Calculated properties

| Formula | Space group | System | Functional | Remark | Lowest optical phonon frequency at Γ (imaginary shown as negative) [1/cm] |
|---|---|---|---|---|---|
| Al2C3Ta | P-3m1, trigonal | ε_biax = +2% in the (10-10) plane | HSE06 | - | -60.59 |
| B2FeInO6 | R-3, rhombohedral | +2% axial strain in the [11-20] direction | HSE06 | not the ground state | 177.6 |